Computed values

PET-OMat-S (machine-learned potential) run on Ge2 Nd1 Pd2 (I4/mmm, No. 139) finished: volume per atom = 19.3 Å^3/atom
HSEsol run on Hg1 I1 (I4/mmm, No. 139) finished: average electron effective mass = 0.21 m₀
DFT-HSE06 run on NaBa2Sr2B3N6 (Fmmm) finished: volume per atom = 16.3 Å^3/atom
DFT-r2SCAN run on Fe1 Sb1 Te1 (P21/c, No. 14) (remark: doubtful) finished: average electron effective mass = 2.76 m₀
DFT-r2SCAN run on Hg8 Ni1 (I4/mmm, No. 139), with the lattice vectors of NiAu8 finished: electronic DOS in a window of about ±0.2 eV centered on the Fermi energy = 0.382 states/eV per atom
PBEsol+SOC run on Co5 Pb1 (Cmmm, No. 65), non-spin-polarized finished: electronic DOS in a window of about ±0.4 eV centered on the Fermi energy = 2.070 states/eV per atom, total energy with respect to the ferromagnetically initialised solution = 130.4 meV per Co atom
DFT (LDA) run on F5 Mg1 V1 (C2/c, No. 15) finished: magnetization M = 0.29 μ_B/atom
DFT-HSE06 run on HgSe (P3221), +0.8% uniaxial strain along [1-100] (remark: doubtful: two programs disagree under PBEsol) finished: average electron effective mass = 0.52 m₀ [observed: unstrained HgSe (zinc blende, F-43m): electron mass 0.03 m_e]
WC run on Ni2 Si3 Ti1 (R3m, No. 160), external pressure of 4.5 GPa finished: electronic DOS in a window of about ±0.2 eV centered on the Fermi energy = 0.258 states/eV per atom
HSE03 run on Mn4 Pt5 (I4/mmm, No. 139) (remark: not the ground state) finished: electronic DOS in a window of about ±0.2 eV centered on the Fermi energy = 0.283 states/eV per atom, spin polarization ratio near the Fermi energy = -8.74 %, maximum site-projected spin moment = 4.287 μ_B
DFT-HSE06 run on Ba3 Nb2 O9 Ti1 (P-3m1, No. 164) (remark: doubtful: it includes the strain energy of another functional's geometry) finished: E_form = -3.08 eV per atom
N12-SX run on Fe1 O6 Sr2 Ta1 (P4/mmm, No. 123), +3% biaxial strain parallel to (001) finished: magnetization M = 0.50 μ_B/atom
DFT-PBEsol run on Au1 Ni1 Pd2 Sn2 (P3m1, No. 156) finished: electronic DOS in a window of about ±0.2 eV centered on the Fermi energy = 0.382 states/eV per atom
vdW-DF-cx run on ordered CdSe0.5Te0.5 (P4/nmm, No. 129) finished: electronic DOS in a window of about ±0.2 eV centered on the Fermi energy = 0.338 states/eV per atom
RPA@r2SCAN run on Ag1 Hf1 Mg1 Nb1 (P4mm, No. 99) finished: E_form = 0.05 eV per atom
DFT-r2SCAN run on Cd1 Ir2 Sc4 (R-3m, No. 166) finished: bulk modulus B = 115 GPa
r2SCAN50 run on Be1 Cd1 Se3 Te1 Zn2 (Pm, No. 6) finished: calculated bandgap energy = 3.87 eV
r2SCANh run on ScBiH2ClI3 (P3m1) finished: calculated bandgap energy = 1.37 eV
DFT (LDA) run on Li1 Pt1 Ta1 Zn1 (F-43m, No. 216) finished: bulk modulus B = 186 GPa
DFT-PBEsol run on Au2 Cd1 Ge1 S4 (I-42m, No. 121) (remark: doubtful) finished: unit-cell parameter c = 11.22 angstrom
DFT-r2SCAN run on monoclinic AgCNS, -0.5% biaxial strain parallel to (100) finished: longest Ag bond length in the first coordination shell = 2.125 angstrom, out-of-plane strain ε⊥ for the (100) orientation = 0.725 %
PET-OMat-S (machine-learned potential) run on Br6 Na2 U1 (Fm-3m, No. 225) finished: E_form = -1.47 eV per atom
GFN1-xTB (tight binding) run on Cu2MgCl4 (Aem2), at 1 GPa finished: calculated bandgap energy = 1.35 eV
DFT-r2SCAN run on Al3 In2 Sb7 Tl2 (R3m, No. 160) finished: volume per atom = 33.3 Å^3/atom